formula & method & remark & result \\
\hline
a-IGZO (In:Ga:Zn = 52:39:9) & r²SCAN & a learned potential made the glass & static k value 14.3 \\
a-Ti-Nb-Si-O (cation ratio Ti:Nb:Si = 68:26:6) & r²SCAN with HSE06's shift & a learned potential made the glass & calculated Eg (Tauc) 4.01 eV; refractive index n at λ = 633 nm 2.300 \\
amorphous indium-silicon-selenium (17 at.% In, 29 at.% Si and 54 at.% Se) & r²SCAN & a learned potential made the glass & static k value 13.9 \\
amorphous germanium-silicon-antimony-selenium (29 at.% Ge, 13 at.% Si, 17 at.% Sb and 41 at.% Se) & a learned potential & - & mass density ρm 4.453 g/cm3; atomic number density ρ0 34.47 atoms/nm³; mean coordination number 3.076 \\
a-Al-Nb-Hf-Si-O (cation ratio Al:Nb:Hf:Si = 52:29:14:5) & r²SCAN+rVV10 & a learned potential made the glass & material density 4.656 g/cm3; modulus of elasticity in tension 121 GPa; average cation CN 5.14; average bond length 1.905 Å; formation energy E_f -3.14 eV/atom \\
a-Al-Hf-Zr-O (cation ratio Al:Hf:Zr = 54:32:14) & r²SCAN+rVV10 & a learned potential made the glass & material density 5.875 g/cm3; modulus of elasticity in tension 148 GPa; average cation CN 5.42; average bond length 1.977 Å; formation energy E_f -3.45 eV/atom \\
amorphous Fe74B12Co9Sc5 & r²SCAN & a learned potential made the glass & material density 7.206 g/cm3; mean coordination number 12.4; average bond length 2.544 Å; formation energy E_f 0.0335 eV/atom \\
amorphous germanium-arsenic-antimony-tellurium-sulfur (11.5 at.% Ge, 24 at.% As, 10 at.% Sb, 42 at.% Te and 12.5 at.% S) & HSE06 & a learned potential made the glass & calculated band gap Eg excluding band-tail states 1.53 eV \\
a-Ta-Al-Hf-O (cation ratio Ta:Al:Hf = 40:31:29) & r²SCAN+rVV10 & a learned potential made the glass & material density 7.155 g/cm3; modulus of elasticity in tension 127 GPa; average cation CN 5.55; average bond length 1.977 Å; formation energy E_f -3.27 eV/atom \\
a-Zn-Al-In-Ga-O (cation ratio Zn:Al:In:Ga = 31:30:26:13) & r²SCAN & a learned potential made the glass & static k value 12.8 \\
a-Zn-In-Si-O (cation ratio Zn:In:Si = 68:17:15) & r²SCAN+rVV10 & a learned potential made the glass & material density 5.271 g/cm3; modulus of elasticity in tension 84.6 GPa; average cation CN 4.38; average bond length 1.973 Å; formation energy E_f -1.87 eV/atom \\
a-In-Si-Sn-Zn-O (cation ratio In:Si:Sn:Zn = 39:26:26:9) & r²SCAN & a learned potential made the glass & static k value 12.7 \\
a-Ta-W-Ba-Ti-O (cation ratio Ta:W:Ba:Ti = 33:31:19:17) & r²SCAN+rVV10 & a learned potential made the glass & material density 5.982 g/cm3; modulus of elasticity in tension 50.5 GPa; average cation CN 5.81; average bond length 2.139 Å; formation energy E_f -2.86 eV/atom \\
amorphous germanium-silicon-sulfur (26 at.% Ge, 35 at.% Si and 39 at.% S) & r²SCAN with HSE06's shift & a learned potential made the glass & refractive index n at λ = 1550 nm 3.005 \\
a-Y-Ta-O (cation ratio Y:Ta = 58:42) & r²SCAN with HSE06's shift & a learned potential made the glass & calculated Eg (Tauc) 5.06 eV; refractive index n at λ = 633 nm 2.042 \\
amorphous Hf55Zr33Si12 oxynitride with 20% N & r²SCAN & a learned potential made the glass & static k value 19.7 \\
amorphous Co66B22W12 & r²SCAN & a learned potential made the glass & material density 10.30 g/cm3; mean coordination number 12.2; average bond length 2.440 Å; formation energy E_f 0.0754 eV/atom \\
a-Mg20.4Si20.4O55.7N3.6 & r²SCAN & a learned potential made the glass & energy of formation -2.795 eV/atom \\
a-(Al0.67Y0.33)2O3 & r²SCAN+rVV10 & a learned potential made the glass & material density 3.924 g/cm3; modulus of elasticity in tension 127 GPa; average cation CN 5.09; average bond length 2.007 Å; formation energy E_f -3.45 eV/atom \\
a-(Hf0.61Zr0.24Si0.15)O2 & r²SCAN & a learned potential made the glass & static k value 17.9 \\
amorphous Hf48Zr35Si17 oxynitride with 47% N & r²SCAN & a learned potential made the glass & static k value 24.1 \\
amorphous In48Ga32Sn20 oxide & r²SCAN+rVV10 & a learned potential made the glass & material density 6.408 g/cm3; modulus of elasticity in tension 120 GPa; average cation CN 5.42; average bond length 2.069 Å; formation energy E_f -1.85 eV/atom \\
amorphous Ga40Zn36In24 oxide & r²SCAN+rVV10 & a learned potential made the glass & material density 5.809 g/cm3; modulus of elasticity in tension 103 GPa; average cation CN 4.72; average bond length 2.003 Å; formation energy E_f -1.80 eV/atom \\
amorphous Al60Y26Si14 oxynitride with 32% N & r²SCAN+rVV10 & a learned potential made the glass & material density 3.728 g/cm3; modulus of elasticity in tension 143 GPa; average cation CN 4.74; average bond length 1.997 Å; formation energy E_f -2.70 eV/atom \\